We ran DFT-r2SCAN on LaMnC (P42/nnm) and found that its magnetization M is 0.00 μ_B/atom.